First-principles data

- PdSc6Si2 [P31m, #157], V_Sc× (11-fold site), 27 atoms per supercell, pure elements as reference: DFT-PBEsol ΔE_f 2.04 eV